quartz (silicon dioxide) (space group P3_221), Ge–Al defect pair (Ge_Si–Al_Si), charge -1, C1 symmetry by r2SCAN meta-GGA -> mean distance from Al to 4 O neighbours (for the defect's Al) 1.734 Å, net spin moment 0 μB